Calculated properties

With LDA, we obtain for MgAgAs-type ScAuSn a theoretical gap between filled and empty levels of 0.156 eV.

With HSE06@PBE, we obtain for a neutral vacancy on the tellurium sublattice (next to 3 Ge and 3 Sb) in GeBiSbTe4 [R3m, #160] (28-site supercell) (remark: doubtful: the step to a band edge, which was taken from another method's bands, may not hold here) a theoretical gap between filled and empty levels of 0.088 eV.

Calculations on a cadmium dopant on an aluminum site in In2Ga2AlSb5 [R3m, #160] (substituted fraction x = 1/4) with r²SCAN yield a theoretical gap between filled and empty levels of 0.000 eV.

With HSE06@PBE, we obtain for a nitrogen dopant on an oxygen site (site 2 of 4) in MgCdS2O8 [Amm2, #38] (N doping level: 6.25%) a theoretical gap between filled and empty levels of 2.973 eV, a net spin moment of the cell of 1 μB and a largest spin moment on one atom of 0.274 μB.

Calculations on a nitrogen dopant on an oxygen site (site 1 of 3) in Ta2O5 [Cmmm, #65] (substituted fraction x = 1/20) with HSE06@PBE yield a theoretical gap between filled and empty levels of 2.141 eV, a net spin moment of the cell of 1 μB and a largest spin moment on one atom of 0.263 μB.

With GGA-PBEsol, we obtain for Sn5Si3 [P-43m] a theoretical gap between filled and empty levels of 0.000 eV.

Calculations on a neutral copper interstitial in TiSnS2Se2 [P3m1, #156] (24-site supercell) with LDA yield a theoretical gap between filled and empty levels of 0.000 eV.

With PBE+D3, we obtain for a silver dopant on a gold site (2-fold site) in Au2P3 [C2/m, #12] (substituted fraction x = 1/12) a theoretical gap between filled and empty levels of 0.000 eV.

Calculations on a neutral vacancy on the lead sublattice (site 1 of 4) in SnPb4S3Te2 [Cm, #8] (30-site supercell) with PBE0@PBE yield a theoretical gap between filled and empty levels of 0.926 eV.

Calculations on a neutral Si vacancy (site 2 of 3) in GeSi9 [I-4] (40-atom cell) with GFN1-xTB (tight binding) yield a theoretical gap between filled and empty levels of 0.000 eV.

Calculations on neutral interstitial zinc in ordered Cd0.5Zn0.5O [P3m1, #156] (36-site supercell) with revPBE yield a theoretical gap between filled and empty levels of 0.000 eV.

With HSE, we obtain for a neutral vacancy on the chlorine sublattice in Cs2CoNiCl6 [P-3m1, #164] (30-site supercell) a theoretical gap between filled and empty levels of 1.309 eV, a net spin moment of the cell of 14 μB and a largest spin moment on one atom of 2.682 μB.